{"compound": "Te at the Σ5 (210)[001] symmetric tilt grain boundary in fcc Cu", "system": "substituting on the most compressed Cu site, one solute atom per 0.86 nm²", "method": "r²SCAN", "remark": "this method missed its lab check", "segregation energy ΔE_seg from a bulk Cu substitutional site (negative if bound) [eV]": 0.00}